First-principles data

| compound | symmetry | system | theory | remark | result |
|---|---|---|---|---|---|
| tetragonal SrMgZnSi2 | P42/mmc, no. 131 | - | LDA | - | DOS within ~0.2 eV of E_F 0.308 states/eV per atom |
| SrLi2Au2Al2 | R-3m | - | PBEsol | - | DOS within ~0.2 eV of E_F 0.444 states/eV per atom; C11 113.0 GPa; C12 56.59 GPa; C13 20.95 GPa; C33 33.76 GPa; C44 -6.38 GPa |
| In3O | P6322 | - | r2SCAN | - | DOS within ~0.2 eV of E_F 0.192 states/eV per atom |
| Hf3SiO | Cmcm | on the lattice of Ti3SiO | PBEsol | - | DOS within ~0.2 eV of E_F 0.256 states/eV per atom |
| monoclinic HfCrIr2 | P2/m, no. 10 | - | LDA | - | DOS within ~0.2 eV of E_F 0.796 states/eV per atom |
| HfAl3C3Si | R3m | - | mBEEF | - | DOS within ~0.2 eV of E_F 0.435 states/eV per atom |
| AlAuB4 | P6/mmm | at 3 GPa | PBEsol | - | DOS within ~0.2 eV of E_F 0.134 states/eV per atom |
| D019 Ti3Sn | - | - | v2-sregTM | doubtful: the average over energy may be far from the value at the Fermi level itself, and can even change the other way | DOS within ~0.2 eV of E_F 1.081 states/eV per atom |
| cubic Sr2NiReO6 | Fm-3m, no. 225 | - | r2SCAN | - | DOS within ~0.2 eV of E_F 0.458 states/eV per atom; DOS spin polarization near E_F 100 %; highest spin moment of any atom 1.712 μB |
| tetragonal BaMgIn3 | I-4m2, no. 119 | at 3 GPa | r2SCAN | - | DOS within ~0.2 eV of E_F 0.292 states/eV per atom |
| Zr2Rh4NiPd | Cmmm | - | r2SCAN | - | DOS within ~0.2 eV of E_F 0.948 states/eV per atom |
| tetragonal V4W3 | I4/mmm, no. 139 | - | AM05 | - | DOS within ~0.2 eV of E_F 1.039 states/eV per atom |
| orthorhombic V6WFe | Amm2, no. 38 | +0.5% isotropic strain within the (001) plane | PBEsol | - | DOS within ~0.2 eV of E_F 1.063 states/eV per atom; strain energy per atom 0.507 meV per atom; mean biaxial stress (tension positive) 1.331 GPa |
| ε-Co3N | - | -1.5% isotropic strain within the (11-20) plane | vdW-DF2 | - | DOS within ~0.2 eV of E_F 1.304 states/eV per atom; DOS spin polarization near E_F -34.31 %; highest spin moment of any atom 0.674 μB |
| Hf2NbSn | Cmcm | - | r2SCAN | - | DOS within ~0.2 eV of E_F 0.723 states/eV per atom; isotropic shear modulus μ (Hill approximation) 54.02 GPa; E_VRH 142.8 GPa; Poisson's ratio (Voigt–Reuss–Hill average) 0.322; longitudinal wave velocity of the polycrystalline aggregate 4.226 km/s; transverse elastic wave velocity in the polycrystal 2.167 km/s |
| hexagonal Mo2Ga2C | P63/mmc, no. 194 | +1.6% [0001] uniaxial strain, lateral dimensions fixed | PBEsol | - | DOS within ~0.2 eV of E_F 0.398 states/eV per atom; strain energy per atom 4.056 meV per atom; uniaxial stress (tension positive) 5.592 GPa |
| rhombohedral BaTaP2 | R-3m, no. 166 | - | HSE06 | - | DOS within ~0.2 eV of E_F 0.484 states/eV per atom; average Fermi velocity 4.992 10⁵ m/s |
| tetragonal NdPd2Pb2 | I4/mmm, no. 139 | - | r2SCAN | not the ground state; doubtful | DOS within ~0.2 eV of E_F 1.048 states/eV per atom; DOS spin polarization near E_F 43.45 % |
| orthorhombic TiNb2Ga3 | Cmmm, no. 65 | using the TiV2Ga3 cell parameters | r2SCAN+D3(BJ) | - | DOS within ~0.2 eV of E_F 0.324 states/eV per atom |
| L12 TiAl3 | Pm-3m | -0.75% biaxial strain in the (001) plane | rSCAN | - | DOS within ~0.2 eV of E_F 0.546 states/eV per atom; average Fermi velocity 5.412 10⁵ m/s; strain energy per atom 1.501 meV per atom; mean biaxial stress (tension positive) -1.864 GPa |
| Fe7Pt | I4/mmm | - | LDA | - | DOS within ~0.2 eV of E_F 1.103 states/eV per atom; DOS spin polarization near E_F 4.26 %; highest spin moment of any atom 2.385 μB; MAE (positive for easy axis) 0.061 meV per atom; MCA energy density (+ easy axis, − easy plane) 0.866 MJ/m³; orbital magnetic moment μ_L of the most magnetic species 0.040 μB |
| trigonal Nb2Co4Si3 | P-3m1, no. 164 | - | LDA | - | DOS within ~0.2 eV of E_F 0.770 states/eV per atom |
| cubic CrPt7 | Fm-3m, no. 225 | - | WC | - | DOS within ~0.2 eV of E_F 1.517 states/eV per atom; highest spin moment of any atom 3.010 μB |
| YScAu2Cd2 | P4/mmm | -1.5% biaxial strain in the (110) plane | PBEsol | - | DOS within ~0.2 eV of E_F 0.450 states/eV per atom; strain energy per atom 6.070 meV per atom; mean biaxial stress (tension positive) -3.190 GPa |